Computed values

Calculations on an O atom (bonded to 2 Ga and 2 Zn at 1.88 to 2.16 Å) in amorphous Ga-Zn oxide (Ga:Zn = 2:1) (defect-free, quenched sample 5) with DFT-r2SCAN (remark: such values missed their lab check; a learned potential made the glass) yield a quadrupole coupling C_Q of ¹⁷O of 3.63 MHz and a field-gradient asymmetry η of 0.83.

With LAK on r2SCAN geometries, we obtain for an O atom (bonded to 2 In, 1 Ga and 1 Zn; 3.04 Å from the defect) at an O vacancy holding one H (charge -1; as H on metal; the missing O was bonded to 2 In, 1 Ga and 1 Zn; nearest metals In at 1.7 Å, Zn at 2.2 Å, Ga at 2.3 Å, In at 3.1 Å and Ga at 3.4 Å) in non-crystalline In–Ga–Zn oxide with [In]:[Ga]:[Zn] = 2:3:1 (remark: such values missed their lab check; a learned potential made the glass; it may ionize in a larger cell; metals trap two of the electrons, and in HSE06 such forms are almost never as stable as charge +1) a quadrupole coupling C_Q of ¹⁷O of -2.80 MHz.